SevenNet-0 (machine-learned potential) run on BeHgCdTe₃ [Imm2] finished: ΔE_f = -0.31 eV/atom
PBEsol run on Hf₅Ni [P4/mmm] finished: ΔE_f = -0.13 eV/atom
PBEsol run on Cd₃BeS₂Te₂ [R3m] finished: ΔE_f = -0.49 eV/atom
HSE06 run on NbCr2C2N [Amm2] finished: ΔE_f = 0.06 eV/atom
PET-MAD-S 1.6 (machine-learned potential) run on AgGaS₂ [P3m1] finished: ΔE_f = -0.51 eV/atom [experimental value: AgGaS2 (I-42d): formation enthalpy -302.8 kJ/mol (298 K, EMF)]
AM05 run on MgPt₂Si₂ [C2/m] finished: ΔE_f = -0.73 eV/atom
PBEsol run on Y₃TiRu₄ [P4/mmm] finished: ΔE_f = -0.31 eV/atom
PBEsol run on ZnSnP₂ [R3m] finished: ΔE_f = -0.14 eV/atom [experimental value: ZnSnP2 (I-42d): formation enthalpy -86.6 kJ/mol]
revTPSS run on ZrMoZn₄ [F4̄3m] finished: ΔE_f = -0.23 eV/atom
PET-OMat-S (machine-learned potential) run on Co₂N [Pnnm] finished: ΔE_f = 0.02 eV/atom
optPBE-vdW run on Rb2Hg2TeSe [C2/m] finished: ΔE_f = -0.60 eV/atom
PET-OMat-S (machine-learned potential) run on Fe₂NiSn [F4̄3m] finished: ΔE_f = -0.01 eV/atom
HSE06 run on La₂NiRhGe₆ [Amm2] finished: ΔE_f = -0.78 eV/atom
PBEsol run on V₃Zn [Cmmm] finished: ΔE_f = -0.02 eV/atom
PET-MAD-S 1.6 (machine-learned potential) run on Ta₂ZrC₂Si [I4mm] finished: ΔE_f = -0.44 eV/atom
PBEsol run on CaGeSeO₆ [P312] finished: ΔE_f = -1.69 eV/atom
rSCAN run on CaLaCoGa [F4̄3m] (remark: not the ground state; doubtful: it includes the strain energy of another functional's geometry) finished: ΔE_f = -0.16 eV/atom
HSE06 run on Ba₂Ag [I4/mmm] (remark: doubtful: it includes the strain energy of another functional's geometry) finished: ΔE_f = -0.16 eV/atom
MS-PBEl run on TiTaW₂Mo₄ [R3̄m] (remark: doubtful: it includes the strain energy of another functional's geometry) finished: ΔE_f = -0.14 eV/atom
LDA run on NaInSiO4 [I-4] (remark: doubtful: it includes the strain energy of another functional's geometry) finished: ΔE_f = -2.30 eV/atom
r2SCAN run on VSn₃ [I4/mmm] finished: ΔE_f = 0.31 eV/atom
r2SCAN run on Au₂GeSe₃ [Imm2] finished: ΔE_f = -0.04 eV/atom
PET-OMAD-S (machine-learned potential) run on ordered W₀.₅Mo₀.₅Rh [Cmmm] finished: ΔE_f = -0.17 eV/atom
SevenNet-0 (machine-learned potential) run on SbSO [I4/mmm] finished: ΔE_f = -0.69 eV/atom